Calculated properties

DFT (r2SCAN) run on Al₄ZnAg₃Ba₂ in P4̄m2 finished: electrons per atom (filled shells, Ba 5p) = 6.0, band centre from the Fermi level (filled shells, Ba 5p) = -13.37 eV, electrons per atom (filled shells, Ag 4d) = 9.8, band centre from the Fermi level (filled shells, Ag 4d) = -5.31 eV, electrons per atom (filled shells, Zn 3d) = 10, band centre from the Fermi level (filled shells, Zn 3d) = -7.33 eV
DFT (r2SCAN) run on RuCoTaSc in F4̄3m finished: electrons per atom (filled shells, Ru 4d) = 7.4, band centre from the Fermi level (filled shells, Ru 4d) = -2.96 eV
DFT (r2SCAN) run on InCu₂Y in P6₃/mmc finished: electrons per atom (filled shells, Y 4d) = 2.3, band centre from the Fermi level (filled shells, Y 4d) = -2.26 eV, electrons per atom (filled shells, Cu 3d) = 9.7, band centre from the Fermi level (filled shells, Cu 3d) = -3.13 eV, electrons per atom (filled shells, In 5s) = 1.2, band centre from the Fermi level (filled shells, In 5s) = -6.05 eV
DFT (r2SCAN) run on CsGa(SeO4)2 in P-3 finished: electrons per atom (filled shells, Se 4p) = 1.4, band centre from the valence band top (filled shells, Se 4p) = -5.17 eV, electrons per atom (filled shells, O 2p) = 4.9, band centre from the valence band top (filled shells, O 2p) = -2.04 eV
r2SCAN+rVV10 run on C₁₆H₁₃Cl₅CoN₄ in P1̄ finished: electrons per atom (filled shells, Co 3d) = 7.3, band centre from the valence band top (filled shells, Co 3d) = -2.10 eV, electrons per atom (filled shells, C 2p) = 2.5, band centre from the valence band top (filled shells, C 2p) = -6.30 eV, electrons per atom (filled shells, N 2p) = 3.1, band centre from the valence band top (filled shells, N 2p) = -6.74 eV
DFT (r2SCAN) run on Co₂FeScSb₂ in Pmn2₁ finished: electrons per atom (filled shells, Sb 5s) = 1.6, band centre from the Fermi level (filled shells, Sb 5s) = -10.07 eV, electrons per atom (filled shells, Sb 5p) = 3.8, band centre from the Fermi level (filled shells, Sb 5p) = -3.62 eV
r2SCAN+rVV10 run on C₇H₆Br₂N₄Zn in P2₁/c finished: electrons per atom (filled shells, H 1s) = 0.7, band centre from the valence band top (filled shells, H 1s) = -6.43 eV, electrons per atom (filled shells, Br 4p) = 5.7, band centre from the valence band top (filled shells, Br 4p) = -0.84 eV
DFT (r2SCAN) run on ZnCuYSi₂ in I4̄m2 finished: electrons per atom (filled shells, Y 4d) = 2.4, band centre from the Fermi level (filled shells, Y 4d) = -3.45 eV, electrons per atom (filled shells, Cu 3d) = 9.7, band centre from the Fermi level (filled shells, Cu 3d) = -4.34 eV, electrons per atom (filled shells, Zn 3d) = 9.9, band centre from the Fermi level (filled shells, Zn 3d) = -8.65 eV
DFT (r2SCAN) run on Mg2PdSn in Pmmn finished: electrons per atom (filled shells, Pd 4d) = 9.5, band centre from the Fermi level (filled shells, Pd 4d) = -3.30 eV, electrons per atom (filled shells, Sn 5s) = 1.7, band centre from the Fermi level (filled shells, Sn 5s) = -7.80 eV, electrons per atom (filled shells, Sn 5p) = 3.8, band centre from the Fermi level (filled shells, Sn 5p) = -3.25 eV
r2SCAN+rVV10 run on NbRb₂Te₂S in P1̄ finished: electrons per atom (filled shells, Te 5p) = 4.8, band centre from the valence band top (filled shells, Te 5p) = -1.65 eV, electrons per atom (filled shells, S 3p) = 4.6, band centre from the valence band top (filled shells, S 3p) = -3.36 eV
DFT (r2SCAN) run on Sn₂Mn₂Sc in I4/mmm finished: electrons per atom (filled shells, Sn 5p) = 3.4, band centre from the Fermi level (filled shells, Sn 5p) = -3.20 eV
DFT (r2SCAN) run on AlZnAuAg in F4̄3m finished: electrons per atom (filled shells, Al 3p) = 3.0, band centre from the Fermi level (filled shells, Al 3p) = -4.27 eV